DFT results

We ran vdW-DF2 on W4Ru6NiPt [#1] (remark: doubtful: it includes the strain energy of another functional's geometry) and found that its mixing enthalpy with respect to Cm W2Ru3Ni and Cm W2Ru3Pt is -1.483 meV per atom.